{"formula": "HgCd2SSe2", "sg": "Cmc2_1", "case": "(110) surface, 12.8 Å film", "xc": "MS1", "CBM depth below vacuum [eV]": 4.5}
{"formula": "LuAgTe2", "sg": "P-421m", "case": "(100) surface, 10.3 Å film", "xc": "r²SCAN", "CBM depth below vacuum [eV]": 4.6}
{"formula": "WTiO5", "sg": "Cm", "case": "(010) surface, 7.6 Å film", "xc": "HISS", "CBM depth below vacuum [eV]": 4.3}
{"formula": "Pb3S2Br2", "sg": "C2/m", "case": "(110) surface, 8.0 Å film", "xc": "r²SCAN", "CBM depth below vacuum [eV]": 3.3}